Computed values

formula	symmetry	functional	result
BaInSn	P3m1	r²SCAN	plasma frequency 3.17 eV; Fermi velocity v_F (rms) 5.73 ×10⁵ m/s; electrical resistivity times electron MFP 28.7 ×10⁻¹⁶ Ω m²; minimum unscreened plasma frequency 3.14 eV; ħω_p (max) 3.21 eV; product of resistivity and electron mean free path along the most favourable axis 27.7 ×10⁻¹⁶ Ω m²
tetragonal V-Pd-Pt compound V2PdPt	P4/mmm	r²SCAN	plasma frequency 4.57 eV; Fermi velocity v_F (rms) 3.50 ×10⁵ m/s; electrical resistivity times electron MFP 9.22 ×10⁻¹⁶ Ω m²; minimum unscreened plasma frequency 4.13 eV; ħω_p (max) 5.34 eV; product of resistivity and electron mean free path along the most favourable axis 7.49 ×10⁻¹⁶ Ω m²
tetragonal scandium cobalt iridium boride ScCoIr2B	P4/mmm	r²SCAN	plasma frequency 3.52 eV; Fermi velocity v_F (rms) 4.67 ×10⁵ m/s; electrical resistivity times electron MFP 20.3 ×10⁻¹⁶ Ω m²; minimum unscreened plasma frequency 2.72 eV; ħω_p (max) 4.72 eV; product of resistivity and electron mean free path along the most favourable axis 12.9 ×10⁻¹⁶ Ω m²
monoclinic manganese titanium telluride MnTiTe4	P2/m	r2SCAN+rVV10	plasma frequency 2.99 eV; Fermi velocity v_F (rms) 4.78 ×10⁵ m/s; electrical resistivity times electron MFP 27.8 ×10⁻¹⁶ Ω m²; minimum unscreened plasma frequency 2.36 eV; ħω_p (max) 3.44 eV; product of resistivity and electron mean free path along the most favourable axis 20.9 ×10⁻¹⁶ Ω m²
tetragonal Mn-Pt-Ga compound MnPt9Ga2	P4/mmm	r²SCAN	plasma frequency 4.47 eV; Fermi velocity v_F (rms) 3.78 ×10⁵ m/s; electrical resistivity times electron MFP 10.3 ×10⁻¹⁶ Ω m²; minimum unscreened plasma frequency 3.90 eV; ħω_p (max) 4.73 eV; product of resistivity and electron mean free path along the most favourable axis 9.32 ×10⁻¹⁶ Ω m²
La2GaAl3	Fmmm	r²SCAN	plasma frequency 3.50 eV; Fermi velocity v_F (rms) 4.74 ×10⁵ m/s; electrical resistivity times electron MFP 20.0 ×10⁻¹⁶ Ω m²; minimum unscreened plasma frequency 2.89 eV; ħω_p (max) 3.81 eV; product of resistivity and electron mean free path along the most favourable axis 17.2 ×10⁻¹⁶ Ω m²
tetragonal Sc-Hf-Ag compound Sc4HfAg	P4/mmm	r²SCAN	plasma frequency 2.58 eV; Fermi velocity v_F (rms) 2.18 ×10⁵ m/s; electrical resistivity times electron MFP 19.0 ×10⁻¹⁶ Ω m²; minimum unscreened plasma frequency 1.10 eV; ħω_p (max) 3.06 eV; product of resistivity and electron mean free path along the most favourable axis 14.0 ×10⁻¹⁶ Ω m²
tetragonal Zr-Pd-Be compound Zr2PdBe2	P4/mbm	r²SCAN	plasma frequency 3.31 eV; Fermi velocity v_F (rms) 3.23 ×10⁵ m/s; electrical resistivity times electron MFP 15.7 ×10⁻¹⁶ Ω m²; minimum unscreened plasma frequency 2.22 eV; ħω_p (max) 4.81 eV; product of resistivity and electron mean free path along the most favourable axis 7.54 ×10⁻¹⁶ Ω m²
orthorhombic Pt-Zn compound Pt3Zn5	Cmmm	r²SCAN	plasma frequency 5.76 eV; Fermi velocity v_F (rms) 9.17 ×10⁵ m/s; electrical resistivity times electron MFP 14.4 ×10⁻¹⁶ Ω m²; minimum unscreened plasma frequency 4.86 eV; ħω_p (max) 6.58 eV; product of resistivity and electron mean free path along the most favourable axis 11.2 ×10⁻¹⁶ Ω m²
Zr3Ag	Imm2	r²SCAN	plasma frequency 3.06 eV; Fermi velocity v_F (rms) 2.69 ×10⁵ m/s; electrical resistivity times electron MFP 15.6 ×10⁻¹⁶ Ω m²; minimum unscreened plasma frequency 2.94 eV; ħω_p (max) 3.27 eV; product of resistivity and electron mean free path along the most favourable axis 13.6 ×10⁻¹⁶ Ω m²
orthorhombic Fe-Rh compound Fe5Rh3	Cmmm	r²SCAN	plasma frequency 4.79 eV; Fermi velocity v_F (rms) 6.46 ×10⁵ m/s; electrical resistivity times electron MFP 18.4 ×10⁻¹⁶ Ω m²; minimum unscreened plasma frequency 4.71 eV; ħω_p (max) 4.92 eV; product of resistivity and electron mean free path along the most favourable axis 17.7 ×10⁻¹⁶ Ω m²
orthorhombic Nb-Ir compound NbIr	Pmma	r²SCAN	plasma frequency 5.59 eV; Fermi velocity v_F (rms) 5.05 ×10⁵ m/s; electrical resistivity times electron MFP 8.47 ×10⁻¹⁶ Ω m²; minimum unscreened plasma frequency 4.64 eV; ħω_p (max) 6.25 eV; product of resistivity and electron mean free path along the most favourable axis 6.64 ×10⁻¹⁶ Ω m²
Au5Al2Bi	Immm	r²SCAN	plasma frequency 6.23 eV; Fermi velocity v_F (rms) 9.56 ×10⁵ m/s; electrical resistivity times electron MFP 12.8 ×10⁻¹⁶ Ω m²; minimum unscreened plasma frequency 4.56 eV; ħω_p (max) 7.14 eV; product of resistivity and electron mean free path along the most favourable axis 9.73 ×10⁻¹⁶ Ω m²
rhombohedral Sc-Ni-Pd-Zn compound Sc4Ni2PdZn	R-3m	r²SCAN	plasma frequency 4.85 eV; Fermi velocity v_F (rms) 4.45 ×10⁵ m/s; electrical resistivity times electron MFP 9.92 ×10⁻¹⁶ Ω m²; minimum unscreened plasma frequency 4.51 eV; ħω_p (max) 5.01 eV; product of resistivity and electron mean free path along the most favourable axis 9.31 ×10⁻¹⁶ Ω m²
tetragonal cerium technetium nickel silicide Ce2TcNi3Si4	P-4m2	r²SCAN	plasma frequency 2.63 eV; Fermi velocity v_F (rms) 3.09 ×10⁵ m/s; electrical resistivity times electron MFP 25.2 ×10⁻¹⁶ Ω m²; minimum unscreened plasma frequency 1.66 eV; ħω_p (max) 3.00 eV; product of resistivity and electron mean free path along the most favourable axis 20.1 ×10⁻¹⁶ Ω m²
Th2CuSi3	P-6m2	r²SCAN	plasma frequency 4.35 eV; Fermi velocity v_F (rms) 6.25 ×10⁵ m/s; electrical resistivity times electron MFP 17.1 ×10⁻¹⁶ Ω m²; minimum unscreened plasma frequency 2.69 eV; ħω_p (max) 4.97 eV; product of resistivity and electron mean free path along the most favourable axis 13.6 ×10⁻¹⁶ Ω m²
tetragonal barium zinc arsenide BaZnAs2	I4/mmm	r2SCAN+rVV10	plasma frequency 3.65 eV; Fermi velocity v_F (rms) 9.87 ×10⁵ m/s; electrical resistivity times electron MFP 46.8 ×10⁻¹⁶ Ω m²; minimum unscreened plasma frequency 0.24 eV; ħω_p (max) 4.46 eV; product of resistivity and electron mean free path along the most favourable axis 31.5 ×10⁻¹⁶ Ω m²
cubic cerium arsenide Ce4As3	I-43d	r2SCAN+rVV10	plasma frequency 1.21 eV; Fermi velocity v_F (rms) 1.81 ×10⁵ m/s; electrical resistivity times electron MFP 68.2 ×10⁻¹⁶ Ω m²; spin polarisation of the current -18 %
Mn22CoC6	Fm-3m	r²SCAN	plasma frequency 0.76 eV; Fermi velocity v_F (rms) 0.71 ×10⁵ m/s; electrical resistivity times electron MFP 66.6 ×10⁻¹⁶ Ω m²; spin polarisation of the current 17 %
tetragonal Cu-Au-Zn compound CuAu2Zn	I4/mmm	r²SCAN	plasma frequency 9.32 eV; Fermi velocity v_F (rms) 13.7 ×10⁵ m/s; electrical resistivity times electron MFP 7.81 ×10⁻¹⁶ Ω m²; minimum unscreened plasma frequency 9.31 eV; ħω_p (max) 9.35 eV; product of resistivity and electron mean free path along the most favourable axis 7.73 ×10⁻¹⁶ Ω m²
GdSiI	P-3m1	r2SCAN+rVV10	plasma frequency 3.58 eV; Fermi velocity v_F (rms) 6.73 ×10⁵ m/s; electrical resistivity times electron MFP 29.1 ×10⁻¹⁶ Ω m²; minimum unscreened plasma frequency 0.41 eV; ħω_p (max) 4.37 eV; product of resistivity and electron mean free path along the most favourable axis 19.5 ×10⁻¹⁶ Ω m²
orthorhombic Ta-Mn-Fe compound Ta3MnFe2	Cmmm	r²SCAN	plasma frequency 3.85 eV; Fermi velocity v_F (rms) 3.79 ×10⁵ m/s; electrical resistivity times electron MFP 14.2 ×10⁻¹⁶ Ω m²; minimum unscreened plasma frequency 3.65 eV; ħω_p (max) 3.96 eV; product of resistivity and electron mean free path along the most favourable axis 13.1 ×10⁻¹⁶ Ω m²
orthorhombic zirconium cobalt germanide ZrCoGe3	Pbcm	r²SCAN	plasma frequency 2.58 eV; Fermi velocity v_F (rms) 3.11 ×10⁵ m/s; electrical resistivity times electron MFP 25.1 ×10⁻¹⁶ Ω m²; minimum unscreened plasma frequency 1.91 eV; ħω_p (max) 2.89 eV; product of resistivity and electron mean free path along the most favourable axis 20.8 ×10⁻¹⁶ Ω m²
orthorhombic francium rubidium arsenide FrRb2As	Cmcm	r2SCAN+rVV10	plasma frequency 0.61 eV; Fermi velocity v_F (rms) 2.37 ×10⁵ m/s; electrical resistivity times electron MFP 472 ×10⁻¹⁶ Ω m²; minimum unscreened plasma frequency 0.59 eV; ħω_p (max) 0.64 eV; product of resistivity and electron mean free path along the most favourable axis 419 ×10⁻¹⁶ Ω m²